RPBE run on near-interfacial Si DB (back bonds to two Si and one O) in the HfO2/SiO2/Si(001) structure with a nitrided SiO2 layer, 0.4 Å into the Si from interface 1, the upper (001) face of Si against SiO2, total charge 0, reaction: Si• + H2 → Si-H + H (remark: one path at one site in one model; the same calculation in HSE06 missed its lab check) finished: reaction energy from separated reactants to separated products = 1.14 eV
r2SCAN+rVV10 run on Si(110)/SiO2 system, Si dangling bond (backed by three Si, a centre of the Pb family) near the interface, 0.8 Å into the Si from interface 2, total charge 0, reaction: Si• + H2 → Si-H + H (remark: one path at one site in one model; the same calculation in HSE06 missed its lab check) finished: reaction energy from separated reactants to separated products = 1.31 eV
HISS run on Si(001)/Si2N2O system, Si dangling bond (backed by three Si, a centre of the Pb family) near the interface, 0.8 Å into the Si from interface 1, total charge 0, reaction: Si• + HF → Si-F + H (remark: one path at one site in one model; an end point may not be fully relaxed; not checked against measurements) finished: reaction energy from separated reactants to separated products = 0.47 eV